Computed values

crystal  system  functional  length of the shortest adsorbate-to-surface Si-Rh bond [angstrom]
trisilylamine adsorbed on bare Rh(111)  coverage 1.01 per nm², reacted: split into Si3NH3 (on Rh) and 6 × H (on Rh), 6 Si-H bonds opened  vdW-DF2  2.36